DFT results

Ca3Ta2O8 (R-3m) | SevenNet-0 (machine-learned potential) (remark: doubtful: the cell is unstable against strain in DFT) | C11: 105.6 GPa | C12: 57.76 GPa | C13: 73.17 GPa | C33: 216.5 GPa | C44: -64.91 GPa
tetragonal CaCu2SiS4 (I-42m, #121) | r2SCAN | formation energy per atom: -1.01 eV/atom
rhombohedral AlIn4PAs4 (R3m, #160), ε_[11-20] = -2%, uniaxial | HSE06 | computed lowest direct bandgap: 0.869 eV | strain-induced change in total energy: 3.111 meV/atom | uniaxial stress (tension positive): -1.872 GPa
Mg2CdO3 (Immm) | r2SCAN (remark: without LO-TO splitting) | ω_max(Γ): 527 1/cm